Computed values

Calculations on beta-tridymite SiO2 (P63/mmc) (+1.6% biaxial strain in the (10-10) plane, other dimensions held) with DFT (PBE) yield an energy relative to the unstrained structure of 8.654 meV per atom and an average of the two in-plane principal stresses (tension taken as positive) of 4.951 GPa.

With vdW-DF-cx, we obtain for tungsten mononitride (No. 194) a DOS near E_F (about ±0.2 eV) of 0.404 states/eV per atom and an average v_F of 7.999 10⁵ m/s.

Calculations on BaPbZr2O6 (No. 25) with SevenNet-l3i5 (machine-learned potential) (remark: without LO-TO splitting) yield a maximum zone-center phonon frequency (no LO-TO splitting) of 671 cm⁻¹.

Calculations on CuTlSe2 (I-42d) (-1.5% biaxial strain in the (110) plane) with hybrid DFT (HSE06) yield a calculated smallest direct gap of 0.167 eV.

Calculations on tungsten(VI) sulfide (No. 221) ((001) biaxial strain, ε = +1.5%) with DFT (r2SCAN) (remark: without LO-TO splitting) yield a maximum zone-center phonon frequency (no LO-TO splitting) of 357 cm⁻¹.

With DFT (PBE), we obtain for Fe2CoPdNi4 (No. 12) (uniaxial strain ∥ [010]: +0.75%) an a of 7.117 Å, a b-axis length of 7.247 Å, a cell parameter along the c axis of 5.096 Å, a ρ_calc of 9.020 g cm⁻³, an average distance from each atom to its closest neighbor of 2.539 Å and a shortest Pd–neighbor distance in the first coordination shell of 2.539 Å.

Calculations on hcp columbium (No. 194) with DFT (PBE) yield a ρ_calc of 8.306 g cm⁻³, an average distance from each atom to its closest neighbor of 2.862 Å, an a of 2.862 Å, a cell parameter along the c axis of 5.237 Å and an average distance from the Nb site to its 12 nearest neighbors of 2.979 Å. Measurements on Nb (Im-3m) find a density of 8.55 g/cm³ (298 K).

With GW (G0W0 from PBE), we obtain for SnGeSi6 (P-42m) (+2.25% uniaxial strain along [110], other dimensions held) a calculated band gap of 0.53 eV.